ordered Hf₀.₅Ti₀.₅O₂ [Cmmm], 1/1 superlattice | PBEsol | mean separation ⟨d⟩ between hafnium and its 6 closest neighbors: 2.062 angstrom
ordered Hf₀.₅Zr₀.₅Cl₄ [P1̄], 2/2 superlattice | r²SCAN+D3(BJ) | mean separation ⟨d⟩ between hafnium and its 6 closest neighbors: 2.468 angstrom
HfGeSi2O8 [Imm2], 1 + 1 superlattice | PBEsol | mean separation ⟨d⟩ between hafnium and its 6 closest neighbors: 2.022 angstrom
HfVO₄ [Cmmm], 1/1 superlattice | r²SCAN | mean separation ⟨d⟩ between hafnium and its 6 closest neighbors: 2.064 angstrom